First-principles data

PBEsol ΔSCF on r2SCAN+rVV10 geometries run on hydroxylated m-ZrO₂(-111) at a bridging OH coverage of 4.5 nm⁻², surface Zr atom (bonded to 6 O, and to O of the adsorbate; 1.6 Å below the adsorbate-free surface's top heavy atom; one of 2 alike) beside intact adsorbed Si(OEt)4, surface coverage 0.75 nm⁻² (remark: its lab check passed, but had no case like this; its calibration, in a metal, may not carry over; a bond of the surface opens; less sure for a transition metal in a compound) finished: EB(Zr 3d5/2) (adsorbate-free surface E_vac = 0, calibrated to one experimental line) = 185.89 eV